Computed values

crystal & space group & system & theory & remark & energy of substitution [eV] \\
\hline
monoclinic InGa$_2$Al$_3$Sb$_6$ & Pm & thallium replacing gallium (Tl$_{\mathrm{Ga}}$) (site 1 of 2), substitution level 1/8 & SG4 & doubtful: it includes the strain energy of another functional's geometry & 0.7 \\
Ta2NbW3C6 & Cm & Hf substituting for W (site 2 of 3), 1 in 6 & PBEsol & - & 0.4 \\
rock-salt ScS & - & barium replacing scandium (Ba$_{\mathrm{Sc}}$), substitution level 1/16 & PBEsol & - & 1.7 \\
2H-BaNiO3 & P63/mmc & Be substituting for O, 1 in 18 & PBEsol & - & 0.9 \\